formula	space group	method	direct absorption onset at α = 10 μm⁻¹ [eV]	theoretical maximum power conversion efficiency of a 0.5 μm thick solar cell from direct absorption [%]
Au3O2(CO3)2	P21/c	r2SCAN shifted to the HSE06 gap	1.24	27.5